Calculated properties

With ωB97M-V with measured sublimation enthalpies, we obtain for the reaction Ir(CH2CHCH2)(CO)3(g) → Ir(s) + 1/2 CH3CHCH2(g) + 1/2 CH2CCH2(g) + 3 CO(g) (remark: this method missed its lab check) a reaction enthalpy at 298 K of 1.38 eV.
With ωB97M-V with measured sublimation enthalpies, we obtain for the reaction Ru(Me-amd)2(CO)2(g) + 8 O3(g) → Ru(s) + 4 CO2(g) + 4 HCN(g) + 2 CO(g) + 7 H2(g) + 8 O2(g) (Me-amd: N,N'-dimethylacetamidinate) (remark: this method missed its lab check) a reaction enthalpy at 298 K of -25.02 eV.